First-principles data

gas-phase dissociative electron attachment e⁻ + BuPO3H2 → CH3CH2CH2CH2PO2OH⁻ + H, parent molecule: butylphosphonic acid
functional: r2SCAN-D4//ωB97X-D3(BJ)
remark: not checked against measurements
thermochemical threshold energy at 0 K: 0.78 eV

electron-induced dipolar dissociation of gaseous MoOClI into O⁻ and MoClI⁺
functional: r2SCAN-D4//ωB97X-D3(BJ)
remark: not checked against measurements
thermochemical threshold energy at 0 K: 13.48 eV

dissociative electron attachment to gas-phase MoFCl5 yielding MoCl5⁻ + F
functional: r2SCAN-D4//ωB97X-D3(BJ)
remark: not checked against measurements
thermochemical threshold energy at 0 K: -0.63 eV

gas-phase dissociative ionization e⁻ + Co(allyl)(CO) → Co(CO)⁺ + allyl + 2 e⁻
functional: ωB97M-V//ωB97X-D3(BJ)
remark: not checked against measurements; unsure, as CCSD(T) disagrees
thermochemical threshold energy at 0 K: 9.26 eV

gas-phase dissociative ionization e⁻ + WF5(NEtMe) → WF4(NEtMe)⁺ + F + 2 e⁻
functional: ωB97M-V//ωB97X-D3(BJ)
remark: not checked against measurements
thermochemical threshold energy at 0 K: 12.16 eV

gas-phase dissociative ionization e⁻ + MoO(NMe2) → MoO⁺ + NMe2 + 2 e⁻
functional: ωB97M-V//ωB97X-D3(BJ)
remark: not checked against measurements; a ground state's spin is unsure
thermochemical threshold energy at 0 K: 11.10 eV

ionizing collision of an electron with a free TaOF2 molecule producing TaOF + F⁺ + 2e
functional: PBE0-D3(BJ)//ωB97X-D3(BJ)
remark: not checked against measurements
thermochemical threshold energy at 0 K: 24.06 eV

dissociation of an isolated CO2 molecule into CO and O⁻ upon capture of a free electron
functional: CCSD(T)//ωB97X-D3(BJ)
remark: not checked against measurements
thermochemical threshold energy at 0 K: 3.96 eV

gas-phase dissociative ionization e⁻ + Ir(CO)(PMe3) → Ir(PMe3) + CO⁺ + 2 e⁻
functional: r2SCAN-D4//ωB97X-D3(BJ)
remark: not checked against measurements
thermochemical threshold energy at 0 K: 16.43 eV

the gas-phase dissociative ionization e⁻ + SeH(vinyl) → SeH + C2H3⁺ + 2 e⁻
functional: ωB97M-V//ωB97X-D3(BJ)
remark: not checked against measurements
thermochemical threshold energy at 0 K: 11.51 eV

gas-phase ion-pair process e⁻ + ScH2(OH) → ScH2⁺ + OH⁻ + e⁻
functional: PBE0-D3(BJ)//ωB97X-D3(BJ)
remark: not checked against measurements; a ground state's spin is unsure
thermochemical threshold energy at 0 K: 10.60 eV

the gas-phase dissociative ionization e⁻ + BH3(NH3) → BH2(NH3)⁺ + H + 2 e⁻
functional: CCSD(T)//ωB97X-D3(BJ)
remark: not checked against measurements
thermochemical threshold energy at 0 K: 9.94 eV

dissociative electron attachment to gas-phase TiCl3I yielding TiCl2I⁻ + Cl
functional: B2GP-PLYP-D3(BJ)//ωB97X-D3(BJ)
remark: not checked against measurements
thermochemical threshold energy at 0 K: 1.92 eV

dissociation of an isolated GaF2Cl molecule into GaF2 and Cl⁻ upon capture of a free electron
functional: CCSD(T)//ωB97X-D3(BJ)
remark: not checked against measurements
thermochemical threshold energy at 0 K: 0.65 eV

gas-phase DI channel e⁻ + BBr3 → 2e⁻ + BBr2⁺ + Br
functional: CCSD(T)//ωB97X-D3(BJ)
remark: not checked against measurements
thermochemical threshold energy at 0 K: 11.31 eV

gas-phase dissociative ionization e⁻ + ZnMe(hfac) → Zn(hfac) + CH3⁺ + 2 e⁻, hfac: hexafluoroacetylacetonato
functional: B2GP-PLYP-D3(BJ)//ωB97X-D3(BJ)
remark: not checked against measurements
thermochemical threshold energy at 0 K: 12.86 eV

gas-phase dissociative electron attachment e⁻ + HfF4(PMe3) → HfF3(PMe3)⁻ + F
functional: PBE0-D3(BJ)//ωB97X-D3(BJ)
remark: not checked against measurements
thermochemical threshold energy at 0 K: 6.49 eV

dissociative electron attachment to gas-phase GeH2Br2 yielding GeHBr2⁻ + H
functional: B2GP-PLYP-D3(BJ)//ωB97X-D3(BJ)
remark: not checked against measurements
thermochemical threshold energy at 0 K: 0.19 eV

dissociative electron attachment to gas-phase MoH2Cl3 yielding MoH2Cl2⁻ + Cl
functional: ωB97M-V//ωB97X-D3(BJ)
remark: not checked against measurements
thermochemical threshold energy at 0 K: 0.74 eV

gas-phase dissociative ionization e⁻ + SiMeI → SiMe⁺ + I + 2 e⁻
functional: CCSD(T)//ωB97X-D3(BJ)
remark: not checked against measurements
thermochemical threshold energy at 0 K: 10.02 eV

dissociation of an isolated ScOF molecule into ScO and F⁻ upon capture of a free electron
functional: B2GP-PLYP-D3(BJ)//ωB97X-D3(BJ)
remark: not checked against measurements
thermochemical threshold energy at 0 K: 2.61 eV

gas-phase dissociative electron attachment e⁻ + BCpCl2 → BCpCl⁻ + Cl
functional: PBE0-D3(BJ)//ωB97X-D3(BJ)
remark: not checked against measurements
thermochemical threshold energy at 0 K: 3.25 eV

gas-phase dissociative ionization e⁻ + BMe2(AsH3) → BMe(AsH3) + CH3⁺ + 2 e⁻
functional: PBE0-D3(BJ)//ωB97X-D3(BJ)
remark: not checked against measurements; a ground state's spin is unsure; the neutral has a lower form
thermochemical threshold energy at 0 K: 13.89 eV

dissociative electron attachment to gas-phase AlFI2 yielding AlFI⁻ + I
functional: r2SCAN-D4//ωB97X-D3(BJ)
remark: not checked against measurements
thermochemical threshold energy at 0 K: 1.13 eV